DFT results

Fe$_5$Al$_6$ (Immm) / r²SCAN, from the Fermi surface / mean intraband plasma frequency 2.20 eV
ZrGeTe$_3$ (Pnma), (101) facet / r²SCAN / γ$_{surf}$ 0.08 J m⁻²
KCaP (P4/nmm), (001) facet / r²SCAN / ionization potential (IP) 2.47 eV
Al$_{32}$Sb$_{16}$AsP$_{15}$ (I$\bar{4}$) / HSEsol / net magnetic moment μ 0.00 μB per atom
M'-GdTaO$_4$, (010) facet / r²SCAN+rVV10 / E$_{vac}$ − E$_{CBM}$ (semilocal DFT) 3.30 eV / semilocal ionization energy 7.79 eV
LaZn$_3$Si (I4mm), (112) facet / r²SCAN (remark: on the Si side of (112), C next to La, H to Si) / DFT-r2SCAN energy of side-by-side CH$_4$ dissociation products 0.99 eV
Sc$_5$Te$_4$ (I4/m) / GGA-PBEsol / shear modulus 21 GPa / Young's modulus 56 GPa
Li$_2$ZnSe$_2$ (P3m1) / r²SCAN+rVV10 / net magnetic moment μ 0.00 μB per atom
Cu$_2$Nb$_8$O$_{21}$ (C2/m) / r²SCAN / density 5.87 g cm⁻³ / energy above the lowest-energy combination of other phases 12 meV/atom / crystal binding energy relative to isolated atoms 6.48 eV per atom
MnGeN2 (Pna21), interstitial N / r²SCAN / binding energy for single-N insertion -2.64 eV / effective volume of one added nitrogen atom 8.0 Å^3 / change in total magnetization of the cell upon insertion of one N atom 1 μ_B
Y$_7$InV$_8$O$_{32}$ (I$\bar{4}$), (001) facet / r²SCAN / γ$_{surf}$ 0.80 J m⁻²
RaTaO$_2$N (P4/mmm), (100) facet, atoms: as cut / r²SCAN+rVV10 / semilocal ionization energy 3.05 eV / E$_{vac}$ − E$_{CBM}$ (semilocal DFT) 2.36 eV
PdRh$_2$Nb$_4$Te$_{12}$ (C2/m) / r²SCAN+rVV10 / density 7.26 g cm⁻³ / energy above the lowest-energy combination of other phases -14 meV/atom / crystal binding energy relative to isolated atoms 4.39 eV per atom / total DOS at the Fermi energy 0.09 per eV per atom
Mg$_{12}$CTe$_8$Se$_4$ (P1), no spin / r²SCAN+rVV10 / volume per atom 29.1 Å^3/atom
Hg$_3$In$_2$Se$_6$ (C2) / r²SCAN+rVV10 / density 6.97 g cm⁻³ / energy above the lowest-energy combination of other phases 7 meV/atom / crystal binding energy relative to isolated atoms 2.61 eV per atom
Mg5Se4S (R-3m) / G0W0@r²SCAN (with r²SCAN's spin-orbit coupling added) / calculated smallest direct gap from G0W0 with spin-orbit coupling 4.30 eV / calculated energy of the minimum direct gap above E$_g$ in G₀W₀ with SO coupling 0.81 eV